First-principles data

PET-OMat-S (machine-learned potential) gives Cd3S2Te (space group Cm) (+4.5% biaxial strain in the (001) plane, other dimensions held) a strain energy of 35.08 meV atom⁻¹ and a direction-averaged in-plane stress σip (positive for tension) of 3.825 GPa.

PET-MAD-S 1.6+D3(BJ) (machine-learned potential) gives monoclinic In2Al3N5 (space group C2/m, No. 12) (+2% biaxial strain in the (001) plane) a strain energy of 10.21 meV atom⁻¹ and a direction-averaged in-plane stress σip (positive for tension) of 7.862 GPa.

r2SCAN+D3(BJ) gives trigonal Sn2PtS3Se3 (space group P3m1, No. 156) (+1.6% biaxial strain in the (0001) plane, other dimensions held) a strain energy of 6.295 meV atom⁻¹ and a direction-averaged in-plane stress σip (positive for tension) of 2.726 GPa.

SevenNet-l3i5 (machine-learned potential) predicts that orthorhombic Sc2S3 (scandium(III) sulfide) (space group Fddd, No. 70) (-1.6% uniaxial strain along [001]) has a strain energy of 1.675 meV atom⁻¹ and a σ (uniaxial, tension positive) of -1.568 GPa.

DFT-PBEsol gives trigonal BaCaAg2As2 (space group P-3m1, No. 164) (-1.5% uniaxial strain along [11-20]) a strain energy of 1.789 meV atom⁻¹ and a σ (uniaxial, tension positive) of -1.567 GPa.

DFT-PBEsol gives chalcopyrite zinc germanium arsenide (+2% biaxial strain in the (100) plane) a strain energy of 5.118 meV atom⁻¹ and a direction-averaged in-plane stress σip (positive for tension) of 1.936 GPa.

PET-OMAD-S (machine-learned potential) gives monoclinic Zr4NiPt3Ge4 (space group Pm, No. 6) (+3% uniaxial strain along [010], other dimensions held) a strain energy of 10.50 meV atom⁻¹ and a σ (uniaxial, tension positive) of 6.526 GPa.

PET-MAD-S 1.6 (machine-learned potential) predicts that Pt4Cu3 (space group R3) (-1.5% uniaxial strain along [1-100], other dimensions held) has a strain energy of 2.859 meV atom⁻¹ and a σ (uniaxial, tension positive) of -4.409 GPa.